- palladium (Fm3̄m, no. 225), P at a vacancy trap site, equilibrium vacancies, 1 bar P2, compound formation excluded: PBEsol on rescaled r²SCAN geometries (remark: not checked against measurements; run without spin, though r2SCAN would give the crystal moments; beyond the dilute limit, so only a formal value) common logarithm of the equilibrium P-to-host atom ratio in solid solution at 100 °C 27.6, common logarithm of the equilibrium P-to-host atom ratio in solid solution at 400 °C 13.9, common logarithm of the equilibrium P-to-host atom ratio in solid solution at 800 °C 7.6
- Pt (Fm-3m), interstitial P, under 1 bar of P2, if no compound forms: PBEsol on rescaled r²SCAN geometries (remark: not checked against measurements; run without spin, though r2SCAN would give the crystal moments; beyond the dilute limit, so only a formal value) common logarithm of the equilibrium P-to-host atom ratio in solid solution at 100 °C -1.9
- TaN (P-6m2), interstitial P, P takes a site of N and pushes that atom out, under 1 bar each of PH3 and H2, if no compound forms: PBEsol on rescaled r²SCAN geometries (remark: not checked against measurements; the small cell strains the interstitial, raising its energy) common logarithm of the equilibrium P-to-host atom ratio in solid solution at 100 °C -94.6, common logarithm of the equilibrium P-to-host atom ratio in solid solution at 400 °C -52.1, common logarithm of the equilibrium P-to-host atom ratio in solid solution at 800 °C -32.3
- titanium disilicide (Cmcm, no. 63), P in an interstitial position (Pᵢ), P_Si plus the kicked-out Si atom, p_PH₃ = p_H₂ = 1 bar, competing compounds not considered: r²SCAN+rVV10 on rescaled r²SCAN geometries (remark: not checked against measurements; the lowest interstitial has a host atom off its site, which may take a high barrier to reach; in the undisturbed crystal it would dissolve less, bind to vacancies more strongly and perhaps move faster) common logarithm of the equilibrium P-to-host atom ratio in solid solution at 100 °C -56.7, common logarithm of the equilibrium P-to-host atom ratio in solid solution at 400 °C -31.0, common logarithm of the equilibrium P-to-host atom ratio in solid solution at 800 °C -18.9